| Crystal | Case | Theory | Remark | Average absolute value of e²qQ/h (C_Q) for ⁶⁷Zn at 9 such sites occupied by zinc [MHz] | Smallest absolute ⁶⁷Zn NQCC (C_Q) of 9 sites with Zn in that position [MHz] | ⁶⁷Zn NMR quadrupolar coupling magnitude abs(C_Q), highest of 9 Zn sites [MHz] | 1σ dispersion in the magnitude of C_Q (e²qQ/h) for ⁶⁷Zn over 9 zinc sites [MHz] | ⁷¹Ga QCC magnitude (C_Q), avg. of 52 sites where the metal is Ga [MHz] | Lowest gallium-71 quadrupolar coupling magnitude C_Q across 52 sites where the atom is gallium [MHz] |
|---|---|---|---|---|---|---|---|---|---|
| amorphous gallium-zinc oxide (2:1 Ga:Zn) | metal with a share of the trapped electrons at an O vacancy (charge 0) | HSE06 on r2SCAN geometries | such values missed their lab check; a learned potential made the glass; some sites include a lasting rearrangement of the glass | 26.2 | 7.7 | 53.5 | 13.9 | 22.5 | 10.8 |